Simulation summary

half-Heusler PtScSb
functional: PBEsol0
computed energy band gap: 1.70 eV

GaAuLaSr (F-43m)
functional: DFT (r2SCAN)
ρ: 7.451 g/cc
mean NN distance: 3.293 angstrom
lattice parameter a: 7.604 angstrom
⟨d⟩ from the Sr site to its 8 NNs: 3.293 angstrom

HgSn2O2Cl2 (C2/m)
functional: RPA@r2SCAN
ΔH_f: -1.04 eV/atom

SnGaCo (F-43m)
functional: r2SCAN+rVV10
computed energy band gap: 0.00 eV

BiScSb2Se2Te4 (Pm)
functional: SevenNet-0+D3(BJ) (machine-learned potential)
Voigt–Reuss–Hill shear modulus: 10.10 GPa
isotropic Young's modulus in the Voigt–Reuss–Hill (VRH) scheme: 27.72 GPa
highest Γ-point phonon frequency of the simulation cell: 189.8 1/cm
ΔH_mix relative to ScSb3Se2Te4 (Pm) and ScBi3Se2Te4 (Pm): -1.669 meV per atom
polycrystalline Poisson's ratio ν (Hill average): 0.372

ordered Rb0.5Na0.5ZnP (P4mm)
functional: DFT (r2SCAN)
remark: doubtful
direction-averaged hole mass m_h (harmonic mean): 0.497 m_e

vanadium pentafluoride (P4/n), P = 1.5 GPa
functional: r2SCAN+D3(BJ)
remark: without LO-TO splitting
ω_max(Γ): 782 1/cm

PtN2O2 (R-3m), at 3 GPa
functional: SOGGA11-X
computed energy band gap: 5.70 eV

Zn2CdSeTe2 (P2)
functional: DFT (LDA)
frequency of the lowest Γ-point optical mode (negative values denote imaginary frequencies): 18.82 1/cm

AlAuZr (F-43m), +2% (001) biaxial strain
functional: DFT (r2SCAN)
elastic strain energy: 9.829 meV per atom
mean in-plane stress (negative in compression): 3.740 GPa

Zn3Ir2 (R-3m)
functional: hybrid DFT (HSE06)
electronic density of states near the Fermi level (within about 0.2 eV): 0.682 states/eV per atom

LiBeP (P-6m2)
functional: DFT-PBEsol
bulk modulus B: 55 GPa

Ba2STe (R-3m)
functional: PBEsol0
computed energy band gap: 2.95 eV

MgRuGa (Pmmm), +2.4% biaxial strain in the (100) plane, other dimensions held
functional: MACE-MPA-0 (machine-learned potential)
remark: without LO-TO splitting
ω_max(Γ): 235 1/cm

In2BaTeSe3 (C2)
functional: DFT (r2SCAN)
conduction-band effective mass: 0.34 m_e

ordered Ba0.5Sr0.5Mg (P4/mmm)
functional: hybrid DFT (HSE06)
longitudinal wave speed c_L in a polycrystal: 3.464 km/s
aggregate shear-wave velocity V_S: 2.089 km/s
Debye temperature from elastic constants: 201.5 K